DFT results

| compound | symmetry | system | functional | result | measured |
|---|---|---|---|---|---|
| Pb2AlTaO6 | Fm-3m | on the lattice of Ba2AlTaO6 | GGA-PBEsol | softest optical mode frequency at q = 0 (negative if unstable) -50.82 cm-1; direction-averaged optical dielectric constant 6.565; n_avg (long-wavelength limit, mean over directions) 2.562; n_e − n_o 0.000 | - |
| InBP2 | P-4m2 | +3% biaxial strain in (001), no Poisson relaxation | SevenNet-0 (machine-learned potential) | softest optical mode frequency at q = 0 (negative if unstable) 137.1 cm-1 | - |
| cuprite Cu2O | - | under biaxial strain of +1.2% in the (001) plane | MACE-MPA-0 (machine-learned potential) | softest optical mode frequency at q = 0 (negative if unstable) 54.13 cm-1 | - |
| InSi2VO8 | I-4m2 | - | PET-MAD-S 1.6 (machine-learned potential) | softest optical mode frequency at q = 0 (negative if unstable) 126.1 cm-1 | - |
| BeCd3S3Se | R3m | - | PET-OMAD-S (machine-learned potential) | softest optical mode frequency at q = 0 (negative if unstable) 29.48 cm-1 | - |
| InB5N6 | Cm | - | PET-MAD-S 1.6 (machine-learned potential) | softest optical mode frequency at q = 0 (negative if unstable) 151.0 cm-1 | - |
| SiGe | P21/m | -1% biaxial strain in the (001) plane | GGA-PBEsol | softest optical mode frequency at q = 0 (negative if unstable) 75.96 cm-1 | - |
| Ge2N2O | Imm2 | - | GGA-PBEsol | softest optical mode frequency at q = 0 (negative if unstable) 178.2 cm-1; direction-averaged optical dielectric constant 4.148; n_avg (long-wavelength limit, mean over directions) 2.037 | Ge2N2O (phase not stated): refractive index = 1.8 (film, GeO2 layer nitrided by long ammonia anneal) |
| AsNbO4 | P-1 | - | GGA-PBEsol | softest optical mode frequency at q = 0 (negative if unstable) 68.54 cm-1; direction-averaged optical dielectric constant 5.499; n_avg (long-wavelength limit, mean over directions) 2.345 | - |
| WMoO6 | P4mm | under biaxial strain of -0.75% in the (001) plane | PET-MAD-S 1.6 (machine-learned potential) | softest optical mode frequency at q = 0 (negative if unstable) -139.3 cm-1 | - |
| Ti3Ta2Ru4Cu | P4mm | - | MACE-MPA-0 (machine-learned potential) | softest optical mode frequency at q = 0 (negative if unstable) 47.85 cm-1 | - |
| CdHgSSe | R3m | - | optB88-vdW | softest optical mode frequency at q = 0 (negative if unstable) 19.26 cm-1 | - |